Simulation summary

Task: estimate the DD-PBE0 on HSE06 geometries result for Si on Zr's site next to Sr on Zr's site in monoclinic ZrO2 (P21/c) (charge -1, spin 1/2, about C1 symmetry, nucleus: Sr with 8 O at 2.27 to 3.05 Å, part of the defect, 4.59 Å from the atom with the most spin) (remark: this charge is never the stable one; the isotropic part lacks core polarization).
Answer: isotropic ⁸⁷Sr hyperfine coupling constant -3.08 MHz and dipolar hyperfine coupling constant T of ⁸⁷Sr (A∥ = a_iso + 2T) -1.41 MHz

Task: estimate the RPBE//r2SCAN+rVV10 result for the reaction MnH* + Cl* + H2(g) → MnH2* + HCl(g) at a top Mn atom (originally bonded to 5 Cl) on MnCl₂(10-14) slab (1.58 nm² cell) (remark: not checked against measurements; a state may be metastable).
Answer: reaction energy of the ligand uptake step 1.50 eV

Q: What does r2SCAN on HSE06 geometries give for a chromium-on-hafnium substitution (Cr_Hf) in hafnium zirconate (HfZrO₄) (Pc, monoclinic) (polar orthorhombic phase, Hf and Zr in alternate (001) planes, charge -2, spin 2, about C1 symmetry, nucleus: Zr with 7 O at 2.05 to 2.24 Å, 3.39 Å from the atom with the most spin)?
A: The Voronoi spin population of the atom is 0.006 electrons.

Q: What does r2SCAN+rVV10 give for In-doped wurtzite GaN with In on 8.33% of cation sites ((0001) film at +1% biaxial strain, one quasi-random Ga44In4N48 cell, uniform polarization reversal through the layered hexagonal structure) (remark: this method missed its lab check; real films switch at far lower fields)?
A: The intrinsic coercive field for forward switching, from the steepest slope of the energy path is 41.6 MV/cm and the backward intrinsic coercive field (maximum-slope estimate from the switching path) is 41.6 MV/cm.

Task: estimate the r2SCAN+rVV10//rev-vdW-DF2 result for AlH2(acac) adsorbed on Al/Cu-terminated η2-CuAl(001) (axes b < c < a) (acac: acetylacetonate) (remark: the same calculation in rev-vdW-DF2 missed its lab check).
Answer: energy of adsorption (negative = exothermic) -2.90 eV and formation energy taking Al(s), CH₄(g), H₂O(g) and H₂(g) as the reference states 2.02 eV

Q: What does rev-vdW-DF2 give for scission of surface-bound CH₂OH into surface-bound CH₂ and OH on Rh(100) (remark: this method missed its lab check)?
A: The activation energy (E_a) relative to the adsorbed reactant state is 0.60 eV.

Task: estimate the HSE06 result for S-decorated O vacancy near the interface of amorphous HfO₂ on amorphous SiO₂ (0.3 Å into the amorphous HfO2 from interface 1) (remark: one site in one model; the passivant doesn't stay bonded at the defect; this method missed its lab check).
Answer: one third of the trace of the 33S hyperfine tensor A, atom with the most spin, charge state +5 29.9 MHz

Task: estimate the DD-r2SCAN result for a pair made of a substitutional beryllium atom and a substitutional arsenic atom (Be_C–As_C) in carbon (C) (Fd-3m, cubic) (in its lowest form at each charge).
Answer: relaxation volume in charge state 0 12.8 Å³, formation energy sensitivity to equibiaxial tensile strain in the (001) plane for the defect with charge 0, ∂E_form/∂ε -669 meV/%, lowest slope of formation energy vs. tensile strain among defect orientations, uniaxial stress along [110], charge 0 -406 meV/% and strain derivative of the defect formation energy for uniaxial stress along [110] (tensile strain positive), charge state 0, maximum over defect orientations -256 meV/%

Q: What does HSE06 (relaxed in HSE06) give for O-site Cl in amorphous Ga-Zn mixed oxide ([Ga]:[Zn] = 2:1) (Fermi level at the conduction band minimum, against ½Cl2 and ½O2) (remark: a learned potential made the glass; not checked against measurements)?
A: The standard deviation of the formation energy over sites, charge state +1 is 0.55 eV.

Task: estimate the r2SCAN result for a pair made of a sodium-on-zinc substitution and an aluminum-on-zinc substitution (Na_Zn–Al_Zn) in zinc blende ZnS (F-43m, cubic) (charge 0, Cs symmetry, local vibrational mode: the 4th highest of 5 found about its light atoms, mostly of atoms other than the defect's Al) (remark: the defect has a further local mode, which wasn't calculated; may lie within the host's longitudinal optical band).
Answer: modal KE fraction (S neighbour, 2.27 Å from defect Al) 0.11, fraction of the mode's kinetic energy on an S atom 2.29 Å from the defect's Al (larger fraction of 2 such atoms) 0.11, mode kinetic energy fraction on S at 2.29 Å from the defect Al atom (lower value of 2 such neighbors) 0.10, modal KE fraction (S neighbour, 2.22 Å from defect Al) 0.09, normalized kinetic energy distribution (KED) weight of the S atom contributing most to the mode out of 3 nearby 0.08 and fraction of the mode's kinetic energy on a nearby S atom (2nd largest contribution among 3 such atoms) 0.07

Task: estimate the r2SCAN result for an In atom (bonded to 6 O; 3.69 Å from the defect) at two interstitial H from a split H2 (charge 0; as one H on metal and a hydroxyl; the metals nearest to either H are Zn at 1.7 Å, Zn at 1.8 Å, Zn at 2.2 Å, In at 2.6 Å and In at 2.8 Å) in amorphous InGaZnO_x (In/Ga/Zn molar ratio 2/1/3) (remark: such values missed their lab check, which had only other elements; a learned potential made the glass; the sign means little, as η is near 1).
Answer: quadrupole coupling constant C_Q of ¹¹⁵In 92 MHz and EFG asymmetry parameter η 0.90

Task: estimate the HSE06 result for a pair made of a silicon-on-aluminum substitution and a nitrogen-on-oxygen substitution (Si_Al–N_O) in α-aluminium oxide (charge -1, spin 1/2, about C1 symmetry, nucleus: Al with 5 O at 1.87 to 2.01 Å and 1 N at 1.92 Å, 3.25 Å from the atom with the most spin) (remark: this charge is never the stable one; the isotropic part lacks core polarization).
Answer: smallest-magnitude principal value of the ²⁷Al hyperfine tensor 18.7 MHz, ²⁷Al principal hyperfine constant A_ii (middle in magnitude) 18.9 MHz and ²⁷Al principal hyperfine constant A_ii (largest in magnitude) 21.8 MHz

Task: estimate the HSE06 result for interstitial O near the interface of amorphous HfO2 on amorphous In2O3 (2.4 Å into the amorphous HfO2 from interface 1, bonded to 1 Hf + 2 O at charge +2, bonded to 2 Hf + 2 In at charge -2) (remark: one site in one model; one charge is only metastable; the defect moves or rebonds away from this site; this method missed its lab check).
Answer: thermodynamic transition level ε(0/-1) relative to the valence band maximum of amorphous In₂O₃ 2.05 eV, trap level (0/-1) below E_C of a-In₂O₃ -0.01 eV, thermodynamic transition level ε(0/-1) relative to the valence band maximum of amorphous HfO₂ 2.34 eV and trap level (0/-1) below E_C of a-HfO₂ 3.21 eV

Task: estimate the r2SCAN+rVV10 result for H/h-BN (one atom on a free-standing monolayer with a single N vacancy) (the relaxed defect's two sides differ, and one is called the upper, where it lands from below).
Answer: height above the mid-plane of the sheet -1.47 Å, Bader charge q on the H atom -0.64 e, magnetic moment of H inside the projector-augmented-wave sphere 0.00 μ_B, nearest-neighbor distance from guest H to sheet B 1.20 Å, maximum displacement d_max of any atom in the sheet 1.04 Å and total magnetization 0.00 μ_B

Task: estimate the HSE06 result for O on N's site next to a vacancy of B in h-BN (P63/mmc) (at the measured lattice, charge -1, spin 1/2, about C2v symmetry, nucleus: N with 3 B at 1.43 to 1.47 Å, 2.47 Å from the atom with the most spin, mean of 2 alike).
Answer: ¹⁴N Fermi contact hyperfine constant 7.31 MHz, axial part b of the ¹⁴N hyperfine interaction (A∥ = a_iso + 2b) 1.20 MHz, ¹⁴N nuclear quadrupole coupling constant -0.06 MHz, Voronoi spin population of the atom 0.018 electrons, s-projected spin magnetization within the atom's PAW sphere 0.003 electrons and spin-up minus spin-down p occupation in the atom's PAW sphere 0.014 electrons

Q: What does r2SCAN give for the 11 O atoms (those within 4 Å of the defect) at an O vacancy (charge +2; the missing O was bonded to 2 Ga and 1 Zn; nearest metals Ga at 1.9 Å, Zn at 2.0 Å, Ga at 2.7 Å, Ga at 3.3 Å and Zn at 3.4 Å) in amorphous Ga-Zn oxide (Ga:Zn = 1:1) (remark: not checked against measurements; a learned potential made the glass; without the cell's charged background, about 0.2 eV higher per unit of positive charge)?
A: The average O 1s XPS binding-energy shift (initial-state approximation, referenced to the same atoms without the defect) is 0.11 eV.

Task: estimate the DD-PBE0 on HSE06 geometries result for a pair made of a scandium-on-hafnium substitution and an aluminum-on-hafnium substitution (Sc_Hf–Al_Hf) in hafnium dioxide (HfO₂) (Pca2₁, orthorhombic) (charge -1, spin 1/2, about C1 symmetry, nucleus: Al with 6 O at 1.91 to 2.03 Å, part of the defect, 1.91 Å from the atom with the most spin) (remark: this charge is never the stable one; the electron may be partly the host's own).
Answer: ²⁷Al nuclear quadrupole coupling constant (NQCC) -4.26 MHz and Voronoi spin population of the atom -0.009 electrons

Task: estimate the HSE06 result for an O atom (bonded to 1 P at 1.61 Å and 1 Si at 1.64 Å with an angle of 140°; bonded to the added P; 0.8 Å into the amorphous SiO2 from the interface) at a Ge dangling bond (backed by two Ge and one O) with P in place of the Ge (charge 0; 0.6 Å into the Ge from the interface) in a stack of SiO₂ on (001)-oriented Ge (remark: one small model of the interface).
Answer: ground-state intrinsic atomic orbital (IAO) charge on the oxygen atom -0.83 e

Q: What does dielectric-dependent range-separated hybrid r2SCAN give for Sb on S's site in free-standing monolayer 1T-PtS2?
A: The most positive stable charge state is 1 e and the lower limit of the stable charge-state range is -1 e.

Q: What does RPBE//rev-vdW-DF2 give for cod/Ir(100) (1.19 nm² cell, cod: 1,5-cyclooctadiene) (remark: not checked against measurements; a forced packing, past saturation)?
A: The average chemisorption or physisorption energy per adsorbate at 4.2 per nm², negative if bound is 1.60 eV.

Task: estimate the DD-RSH-CAM result for a palladium-on-lead substitution (Pd_Pb) in lead zirconate titanate 50/50 (Pb₂ZrTiO₆) (R3m, rhombohedral) (on the 3a site with 9 O neighbours at a mean 2.77 Å) (remark: a lower state may be missing; less sure for a partly filled d or f shell; a charge may not be stable).
Answer: ε(+2/+1) − E_v 0.78 eV, E_c − ε(+2/+1) 3.64 eV, ε(+1/0) − E_v 0.85 eV and E_c − ε(+1/0) 3.57 eV

Task: estimate the HSE06 on r2SCAN geometries result for a Ga atom (neighbours O at 1.79, 1.86 and 1.90 Å; H at 1.59 Å; nearest metal Zn at 3.00 Å; 1.59 Å from the defect) at an O vacancy holding one H (charge -1; as H on metal; the missing O was bonded to 1 Ga and 3 Zn; nearest metals Ga at 1.7 Å, Zn at 1.8 Å, Zn at 2.3 Å, Zn at 2.6 Å and Zn at 3.1 Å) in non-crystalline Ga-Zn oxide of metal composition Ga:Zn = 1:5 (remark: such values missed their lab check; a learned potential made the glass; it may ionize in a larger cell; metals trap two of the electrons, and in HSE06 such forms are almost never as stable as charge +1).
Answer: ⁷¹Ga NMR quadrupolar coupling parameter C_Q -20.6 MHz and EFG asymmetry parameter η 0.62

Task: estimate the PBE0-D4//rev-vdW-DF2 result for V(C₅H₅)₂F(s) (molecular crystal, space group P2/c, 4 formula units per primitive cell) (remark: the same calculation in rev-vdW-DF2 missed its lab check on differences between like compounds).
Answer: magnitude of the static lattice energy (vibrations neglected) 98.5 kJ/mol, sublimation enthalpy ΔH_sub at 298 K 92.1 kJ/mol and ΔE_disp (D4 part of the static sublimation energy) 76.2 kJ/mol

Q: What does G0W0@ωB97X-D3(BJ)//ωB97X-D3(BJ) give for gaseous Sn(OMe)3 (name: trimethoxotin) (remark: not checked against measurements)?
A: The negative of the energy of occupied level 13 relative to vacuum, counted from the highest, degenerate levels grouped is 15.7 eV, the negative of the energy of occupied level 14 relative to vacuum, counted from the highest, degenerate levels grouped is 17.0 eV, the negative of the energy of occupied level 15 relative to vacuum, counted from the highest, degenerate levels grouped is 21.9 eV, the negative of the energy of occupied level 16 relative to vacuum, counted from the highest, degenerate levels grouped is 30.0 eV and the negative of the energy of occupied level 17 relative to vacuum, counted from the highest, degenerate levels grouped is 30.6 eV.

Q: What does r2SCAN with HSE06 band edges give for a niobium-on-gallium substitution (Nb_Ga) in gallium(III) phosphide (GaP)?
A: The ZPL energy for electron capture by the +1 charge state is 1.71 eV, the reorganisation energy λ for electron capture by a centre of charge +1 is 0.15 eV, the mean phonon energy ħω for electron capture at q = +1 is 31 meV, the S (Huang–Rhys, lower bound) for e⁻ capture at q = +1 is 5.0, the configuration-coordinate crossing-point barrier for electron capture by the +1 charge state is 3.92 eV and the emission FWHM at room temperature for electron capture in charge state +1 is 0.22 eV.

Q: What does r2SCAN+rVV10 give for an isolated Sn adatom at the B-type step (triangular microfacet) on Hf(0001) (remark: this method missed its lab check on barriers; the slab's magnetism may be an artefact)?
A: The terrace migration energy for hopping, upper terrace is 0.209 eV, the energy barrier for hops parallel to the step, at its lower edge is 0.390 eV, the ESB for a descending hop (descent transition state relative to terrace transition state) is 0.790 eV and the Schwoebel barrier for exchange at the step edge (descent saddle less terrace saddle) is -0.046 eV.

Task: estimate the r2SCAN-D4//ωB97X-D3(BJ) result for the product complex of the gas-phase protolysis Ti(CH3CH(CH3)O)4 + HCOOH → Ti(CH3CH(CH3)O)3(HCOO) + CH3CH(CH3)OH (singlet) (remark: not checked against measurements).
Answer: enthalpy at 298 K with respect to the infinitely separated reactants -76.7 kJ/mol

Task: estimate the detailed balance with unit sticking on rev-vdW-DF2 result for CO₂ adsorbed on the Si/Ti termination of Ti₅Si₃(0001) (remark: this method missed its lab check on binding energies; the program warned about an electronic state).
Answer: log10(k_des/s⁻¹) at 200 °C -7.4, log10(k_des/s⁻¹) at 300 °C -3.3 and log10(k_des/s⁻¹) at 400 °C -0.4

Q: What does PBEsol give for scandium- and antimony-doped TiO₂ anatase (1 Sc and 1 Sb in place of titanium in 16 formula units) (lowest arrangement found, stress-free, space group Pm, the ideal anatase cell's axes a ≤ b) (remark: not checked against measurements; the cell is polar, so this may be a frozen ferroelectric's response; includes local shifts around the defects)?
A: The ionic polarisation (point-charge model, formal valences) is 1.0 μC/cm2.

Q: What does r2SCAN+rVV10 give for the etch step (*Ge)2(*GeH)Ge(OH) + HCl(g) → (*Ge)2GeCl(OH) + *GeH2 (HCl breaking the Ge-Ge dimer bond) on Ge(100)-(2×1) fully covered by OH–Ge–Ge–H dimers, all oriented the same way within the row (at the Ge that starts bonded to O at 1.80, Ge at 2.44, Ge at 2.45 and Ge at 2.51 Å, whose 2.51 Å bond breaks, 1.28 nm² cell) (remark: not checked against measurements; a proton is already shared or passed in the adsorbed state)?
A: The pre-reaction adsorption energy (negative = favorable) is -0.79 eV.

Q: What does rev-vdW-DF2 give for the band of the symmetric Mo-O stretch of O bonded to Mo (one mode per cell) at the reacting site after the step O-H* + MoO2Cl2 → O-MoO2Cl* + HCl on Si₀.₅Ge₀.₅(100), with OH on each dimer's Si and H on its Ge, on alternate sides of the row (1.2 nm² cell) (remark: one random arrangement of the alloy; the product may have lower forms)?
A: The average bond length for the stretching mode is 1.711 Å.

Q: What does r2SCAN+rVV10 + transition-state theory with a kT/h prefactor give for V_O near an interface of the Al-doped HfO₂/SiO₂/Si(001) stack (0.2 Å into the amorphous HfO2 from interface 3, the second interface of SiO2 with HfO2, total charge 0, reaction: the O vacancy + H2 → 2 H on its cations) (remark: one path at one site in one model; may include a change elsewhere in the stack; not checked against measurements)?
A: The log10(k_f/s⁻¹) with zero-point energy correction at 125 °C is 9.2, the log10(k_f/s⁻¹) with zero-point energy correction at 400 °C is 10.9, the log10(k_reverse [s⁻¹]) at 125 °C, incl. ZPE is 9.8 and the log10(k_reverse [s⁻¹]) at 400 °C, incl. ZPE is 11.3.